{"compound": "a-InGaZnO4 (low density, 5.53 g/cc)", "system": "O atom (bonded to 2 Ga and 2 Zn; 2.51 Å from the defect) at interstitial H (charge -1; as H on metal; nearest metals Zn at 1.7 Å, Ga at 1.8 Å, Zn at 2.2 Å, Ga at 2.9 Å and Ga at 3.1 Å)", "method": "HSE06 on r2SCAN geometries", "remark": "such values missed their lab check; a learned potential made the glass; usually not the lowest form at this charge", "¹⁷O quadrupole coupling C_Q (eQV_zz/h) [MHz]": 4.43}
{"compound": "amorphous indium gallium zinc oxide with an atomic ratio of In:Ga:Zn = 3:1:2", "system": "O atom (bonded to 2 In, 1 Ga and 1 Zn at 1.90 to 2.15 Å), pristine, quenched model 3", "method": "HSE06 on r2SCAN geometries", "remark": "such values missed their lab check; a learned potential made the glass", "¹⁷O quadrupole coupling C_Q (eQV_zz/h) [MHz]": 1.34}
{"compound": "amorphous In2O3", "system": "O atom (bonded to 3 In; 3.75 Å from the defect) at interstitial H (charge +1; as a hydroxyl; nearest metals In at 2.6 Å, In at 2.6 Å, In at 2.6 Å, In at 3.1 Å and In at 3.5 Å)", "method": "LAK on r2SCAN geometries", "remark": "such values missed their lab check; a learned potential made the glass", "¹⁷O quadrupole coupling C_Q (eQV_zz/h) [MHz]": 5.34}
{"compound": "amorphous In-Ga-Zn oxide (In:Ga:Zn = 1:1:2)", "system": "O atom (bonded to 2 Ga and 1 Zn; 3.04 Å from the defect) at an O vacancy (charge +2; the missing O was bonded to 1 In, 1 Ga and 2 Zn; nearest metals Zn at 2.4 Å, In at 2.4 Å, Zn at 2.6 Å, Ga at 2.8 Å and Ga at 3.6 Å)", "method": "HSE06 on r2SCAN geometries", "remark": "such values missed their lab check; a learned potential made the glass; includes a lasting rearrangement of the glass", "¹⁷O quadrupole coupling C_Q (eQV_zz/h) [MHz]": 5.73}
{"compound": "amorphous Ga2O3", "system": "O atom (bonded to 4 Ga; 2.48 Å from the defect) at an O vacancy holding one H (charge -1; as H on metal; the missing O was bonded to 3 Ga; nearest metals Ga at 1.7 Å, Ga at 1.9 Å, Ga at 2.2 Å, Ga at 2.7 Å and Ga at 3.2 Å)", "method": "LAK on r2SCAN geometries", "remark": "such values missed their lab check; a learned potential made the glass; metals trap two of the electrons, and in HSE06 such forms are almost never as stable as charge +1", "¹⁷O quadrupole coupling C_Q (eQV_zz/h) [MHz]": 3.77}